Calculated properties

Within r2SCAN+rVV10 with HSE06 band edges, an O atom occupying a Se lattice site (O_Se) in GeAsSe (Pnna, No. 52) (growth conditions most conducive to defect formation) (remark: further charges may be stable) is found to have an E_form (E_F at midgap) of 0.71 eV.
Within r2SCAN, a Co13Ir2(2 1 2) slab (P-1, No. 2) (outermost layer Co13Ir2, subsurface Co13Ir2) is found to have an E_surf of 2.28 J m-2.
Sb on La's site in LaSb3Te6 (P21/m) (in the growth that favours it most) was studied in r2SCAN+rVV10 with HSE06 band edges (remark: further charges may be stable), where its E_form (E_F at midgap) equals 0.09 eV.
Within r2SCAN, a Ba2In3Sn(1 0 0) slab (Cm, No. 8) (outermost layer a half-occupied layer of Ba, subsurface In and, on the other side, outermost layer a half-occupied layer of Ba, subsurface Ba and In) is found to have a mean surface excess energy per unit area of 0.59 J m-2 and a half the trace of the mean surface stress tensor (tensile positive) of 0.1 N/m.
a CeGa2(10-10) slab (P6/mmm, No. 191) (outermost layer a half-occupied layer of Ce, subsurface Ga) was studied in r2SCAN, where its on-site magnetic moment μ of the outermost Ce atoms equals 0.99 μ_B.
The (100) surface of Bi10Mo3O24 (C2) (ending in O over Bi and O, from the bulk band edges) was studied in r2SCAN, where its VBM depth below vacuum equals 6.51 eV.
A Hf–Si defect pair (Hf_Si–Si_N) in beta-Si3N4 was studied in HSE06, where its pairing energy for Fermi energy at mid-gap (energy released on pairing) equals -0.04 eV and its pairing energy for neutral defects (energy released on pairing) equals 0.48 eV.
Within r2SCAN+rVV10, RhGeS3 (P21/m, No. 11) is found to have an average volume per atom of 18.3 Å3/atom.